transition-state theory on rev-vdW-DF2//r²SCAN+rVV10 predicts that the reaction SiH2Cl2(g) + H* → SiH2Cl* + HCl(g) (exchange with a surface group; the two bonds swap partners) at a surface Ge atom on H-covered Ge(001)-2×1 (2.56 nm² cell) (remark: not checked against measurements) has a log10 of the rate in s⁻¹ per unoccupied site for gas-phase reactant at 1 Torr crossing the barrier at 300 °C of -9.2, a log10 of the rate in s⁻¹ per unoccupied site for gas-phase reactant at 1 Torr crossing the barrier at 400 °C of -7.4, a log10 of the rate in s⁻¹ per unoccupied site for gas-phase reactant at 1 Torr crossing the barrier at 500 °C of -6.1, a log10 of the surface reaction rate constant in s⁻¹, starting from the adsorbed state, at 300 °C of 0.0, a log10 of the surface reaction rate constant in s⁻¹, starting from the adsorbed state, at 400 °C of 1.9 and a log10 of the surface reaction rate constant in s⁻¹, starting from the adsorbed state, at 500 °C of 3.3. LAK predicts that YCoAl2 [Cmcm] (r2SCAN structure, axes a < c < b) has a ⟨v_F⟩ of 3.76 ×10⁵ m/s.